compound	system	method	remark	core-level Cu 2p3/2 binding energy (from the Fermi level, calibrated to one measured line) [eV]	core-level Cu 2p3/2 binding-energy shift (relative to the substrate's own line) [eV]
bare Cu(100)	surface Cu atom (bonded to 8 Cu, and to N of the adsorbate; 0.2 Å above the adsorbate-free surface's top heavy atom; one of 3 alike) beside the adsorbed product of the step Ti(NMe2)4 → Ti(NMe2)3* + NMe2*, coverage 0.99 per nm²	RPBE ΔSCF on r2SCAN+rVV10 geometries	its lab check passed, but had no case like this; the product may have lower forms	932.39	-0.42